First-principles data

When the gas-phase reaction of Hf(N(CH₃)₂)4 with Si₂H₆ to form Hf(N(CH₃)₂)3(SiH₃) and SiH₃N(CH₃)₂ is calculated with ωB97X-D3(BJ), the newly formed Hf–Si bond distance in product 1 is 2.74 Å, the Mayer bond order of the new Hf-Si bond in the first product is 0.91, the partial atomic charge (Hirshfeld) on Hf in product 1 is 0.59 e, the interatomic distance R(Si-N) of the newly created bond in the second product is 1.72 Å, the second-product Mayer bond order for the newly created Si–N bond is 1.11 and the Hirshfeld (stockholder) charge on the second product's Si atom is 0.34 e.